With B3LYP-D4/C-PCM with no outer waters, we obtain for [Ni(S₂O₃)(H₂O)₅]⁰(aq) (octahedral, triplet, ligand bound by 1 S; ligand, in any protonation state: thiosulfate) a length of the nickel–sulfur bond to the ligand of 2.420 angstrom, a r_min(Ni–O_water) of 2.095 angstrom and a d_max(Ni–OH2) of 2.133 angstrom.

With optB88-vdW//rev-vdW-DF2, we obtain for the reaction Ru(Me-amd)* + O* → Ru(CH3NC(CH3)NCH2)* + OH* on Ru(0001) (Me-amd: N,N'-dimethylacetamidinate) (remark: this method puts whole depositions too far uphill) a ΔE of reaction with adsorbates at infinite separation of 0.41 eV.

With optB88-vdW//rev-vdW-DF2, we obtain for the reaction Ti(N(CH3)2)2(C2H5)Cl* → Ti(N(CH3)2)2(C2H4)Cl* + H* on Al-terminated γ-TiAl(110) (remark: the same calculation in rev-vdW-DF2 missed its lab check; further bonds break past the saddle) an Ea from the adsorbed reactant of 0.57 eV.

With r²SCAN ΔSCF on r²SCAN+rVV10 geometries, we obtain for an F atom (in CHF2; bonded to C; one of 2 alike) of reacted CF2 (turned into CHF2 (with H from the slab, on Si)) on (111) face of silicon whose topmost atoms each carry a single hydrogen atom (surface coverage 0.87 nm⁻²) (remark: not checked against measurements; other products may be lower) a ΔBE(F 1s) vs. F bonded to C in CF₂(g) of -4.24 eV, an initial-state contribution to the F 1s core-level shift relative to F bonded to C in gas-phase CF₂ of -1.93 eV and a screening contribution to the F 1s binding energy shift with respect to F bound to C in gaseous CF₂ of -2.31 eV.